| crystal | symmetry | method | wavenumber of the lowest optical phonon at the Γ point [cm-1] |
|---|---|---|---|
| Gd$_{3}$Y$_{5}$O$_{12}$ | P1 | r2SCAN meta-GGA | 98 |